Computed values

DFT-HSE06 predicts that F on O's site next to a vacancy of O in alpha-Al2O3 (R-3c) (remark: shallow levels aren't counted) has a max. stable charge state of 3 e.